{"compound": "Zn6HfO8", "space_group": "Fm-3m", "method": "DFT-r2SCAN", "volume [Å³/atom]": 11}
{"compound": "Al2CO", "space_group": "P-4m2", "system": "-1% biaxial strain in the (001) plane", "method": "PET-OMAD-S (machine-learned potential)", "volume [Å³/atom]": 11}